DFT results

We ran ωB97X-D3(BJ) on the transition state of the gas-phase reaction HfCpCl3 + Si(NH2)4 → Hf(NHSi(NH2)3)Cl3 + CpH (singlet path; second reactant: a molecular model of an amino group; surface modeled: silicon nitride) (remark: another of the model's groups binds in the highest saddle, which may lie too low) and found that its forming H–C bond length is 1.32 Å and its Mayer bond order of the forming H-C bond is 0.56.
We ran DFT-PBEsol on Pbca-Hf0.5Zr0.5O2 (antipolar orthorhombic polymorph) (0 GPa, Hf16Zr16O64 quasirandom supercell, single configuration) and found that its smallest of the three pseudocubic lattice parameters is 5.006 Å, its intermediate edge length of the pseudocubic cell is 5.058 Å and its longest cell edge in the pseudocubic setting is 5.233 Å.
When an O atom (bonded to 3 Ga; 3.97 Å from the defect) at an O vacancy holding one H (charge -1; as H on metal; the missing O was bonded to 1 In and 3 Ga; nearest metals Ga at 1.5 Å, Ga at 2.1 Å, Ga at 2.1 Å, In at 2.3 Å and In at 3.5 Å) in a-InGaO (In:Ga = 1:5) is calculated with DFT-r2SCAN (remark: not checked against measurements; a learned potential made the glass; metals trap two of the electrons, and in HSE06 such forms are almost never as stable as charge +1; without the cell's charged background, about 0.2 eV higher per unit of positive charge; with the core hole its sign may differ), the O 1s binding energy shift without final-state effects, relative to the O average in the defect-free film is -0.10 eV and the initial-state contribution to the O 1s binding energy shift, referenced to the same atom with no defect present is -0.07 eV.
We ran HISS on an N(Si)2(Al) dangling-bond defect near the interfaces of Si3N4 with the polar faces of Al0.25Ga0.75N (1.2 Å into the amorphous Si3N4 from interface 1, the metal face, (0001), of Al0.25Ga0.75N against Si3N4, total charge 0, reaction: N-H + H′2 → N-H′ + HH′) (remark: one path at one site in one model; an end point may not be fully relaxed; more than one step, with one saddle converged; not checked against measurements) and found that its E(TS) w.r.t. isolated passivated site (q = 0) + gas-phase H2 is 2.60 eV.
We ran DFT-PBEsol on La5Ni2Al3 (space group Cmcm) (r2SCAN structure, axes b < c < a) and found that its ρ₀λ product along a (constant mean free path approximation) is 28.9 ×10⁻¹⁶ Ω m², its ρ₀λ product along b (constant mean free path approximation) is 32.6 ×10⁻¹⁶ Ω m², its product of bulk resistivity and electron mean free path for current along c, with constant mean free path is 24.1 ×10⁻¹⁶ Ω m² and its ρ_0λ from the directionally averaged conductivity in the constant-mean-free-path approximation is 28.1 ×10⁻¹⁶ Ω m².
We ran DFT-HSE06 on NiYSi (space group Pnma, no. 62) (DFT-r2SCAN optimised structure, b_0 < a_0 < c_0) and found that its ρ₀λ product along a (constant mean free path approximation) is 21.2 ×10⁻¹⁶ Ω m², its ρ₀λ product along b (constant mean free path approximation) is 10.1 ×10⁻¹⁶ Ω m², its product of bulk resistivity and electron mean free path for current along c, with constant mean free path is 21.3 ×10⁻¹⁶ Ω m² and its ρ_0λ from the directionally averaged conductivity in the constant-mean-free-path approximation is 15.6 ×10⁻¹⁶ Ω m².
When AlTa3C2 (space group P63/mmc, no. 194) is calculated with RPBE (remark: not checked against measurements), the spin-summed Fermi surface area is 4.13 Å⁻², the ⟨v_F⟩ is 4.61 ×10⁵ m/s and the density of states at the Fermi level is 0.0778 states/(eV atom).
When the reaction BuCCH → C6H9* + H* (by C-H scission, opening one of the surface's Si-O bonds; BuCCH = 1-hexyne) on a-SiO2 with an OH site density of 4.1 sites/nm² (A = 1.45 nm² per cell) is calculated with ωB97M-V//r2SCAN+rVV10 (remark: r2SCAN+rVV10 missed its lab check on barriers; a higher saddle may lie on the way; one patch of a glass that a learned potential made; the slab has a lower form), the activation barrier from the adsorbed state is 2.46 eV and the ΔE‡ relative to the separated reactants is 1.49 eV.